| Compound | Space group | System | experimental value | Method | Compression modulus [GPa] |
|---|---|---|---|---|---|
| Sc₂Te₃ | #109 | - | - | SevenNet-0 (machine-learned potential) | 10 |
| Mg2C | Fm-3m | - | bulk modulus = 87 GPa (cubic) | LDA | 103 |
| Al₂SbAs | #187 | (1+1) SL | - | PET-OMAD-S (machine-learned potential) | 73 |
| LaZnSi | I41md | - | - | PET-MAD-S 1.6 (machine-learned potential) | 60 |